Simulation summary

AlIrLiTa (F-43m); HSE06; calculated min. direct gap: 2.06 eV; density: 11.83 g/cm³; energy relative to competing phases: -157 meV atom⁻¹